{"compound": "diamond-cubic Ge", "space_group": "Fd-3m", "system": "Cd on Ge's site, at the measured lattice, charge 0, spin 1, about C3v symmetry, nucleus: Ge with 4 Ge at 2.44 to 2.45 Å, 3.93 Å from the atom with the most spin, mean of 3 alike", "method": "DFT-HSE06", "remark": "probably depends on the cell's size; sensitive to the k-mesh; the isotropic part lacks core polarization", "isotropic component of the germanium-73 hyperfine tensor [MHz]": -1.06, "uniaxial part (A∥ − A_iso)/2 of the Ge-73 hyperfine tensor [MHz]": -0.75}
{"compound": "rutile germanium oxide", "system": "Rh-for-Ge substitution, charge +1, spin 1, about D2h symmetry, nucleus: Ge with 6 O at 1.85 to 1.90 Å, 3.47 Å from the atom with the most spin, mean of 4 alike", "method": "PBEsol on HSE06 geometries", "remark": "the isotropic part lacks core polarization", "isotropic component of the germanium-73 hyperfine tensor [MHz]": 0.62, "uniaxial part (A∥ − A_iso)/2 of the Ge-73 hyperfine tensor [MHz]": -0.08}